Calculated properties

formula	symmetry	system	functional	result	measured
ordered In0.5Ga0.5Te	#166	-	DFT-r2SCAN	lattice constant a 4.292 Å; lattice constant c 20.87 Å	-
SnTiZrSe6	-	I_Se defect (next to 2 Sn and 1 Ti) in a sheet, 16.7% I doping	DFT-PBEsol	lattice constant a 3.731 Å; lattice constant b 19.83 Å; height between the outermost atoms 3.541 Å; mean distance from the doped site to its 3 nearest neighbours 3.019 Å; change in area per atom 3.573 %	-
MoTiN2	#187	-	DFT-PBEsol	lattice constant a 2.838 Å; lattice constant c 5.524 Å	-
Ca3AsSb	#25	biaxially strained by -1% in the ordered crystal's own (001) plane	DFT-PBE	lattice constant a 4.745 Å; lattice constant b 5.235 Å; lattice constant c 7.285 Å	-
ordered PbS0.5Se0.5	#166	-	DFT-PBEsol	lattice constant a 4.238 Å; lattice constant c 20.76 Å; density 8.105 g/cm³; mean distance to the nearest neighbour 2.978 Å; shortest distance between two atoms 2.958 Å	-
romarchite (tin(II) oxide)	-	-	r2SCAN+rVV10	lattice constant a 3.793 Å; lattice constant c 4.762 Å	a = 3.804, c = 4.826 Å (tetragonal PbO (B10) type)
ordered InGa0.5Al0.5O3	#146	Cd_Ga defect, on 1 of 4 sublattice sites	DFT-PBEsol	lattice constant a 5.228 Å; lattice constant c 14.05 Å; mean distance from the doped site to its 6 nearest neighbours 2.220 Å; change in volume per atom 2.013 %	-
ordered Cd0.25Zn0.75Se0.75Te0.25	#8	Sb_Zn defect (site 1 of 3), 16.7% Sb doping	DFT-PBEsol	lattice constant a 15.94 Å; lattice constant b 4.147 Å; lattice constant c 7.247 Å; mean distance from the doped site to its 4 nearest neighbours 2.862 Å; change in volume per atom 3.844 %	-